Computed values

Crystal	Symmetry	Functional	Result
KTl2UCl6	C2/m, no. 12	r2SCAN+U	effective mass of electrons at an angle of 3° to the normal of the (100) plane 0.52 m0; electron effective mass along b 0.64 m0; m_e* (3° from [001]) 1.1 m0
Rb2MgSnS4	I-4, no. 82	r2SCAN+rVV10	calculated bandgap energy 3.0 eV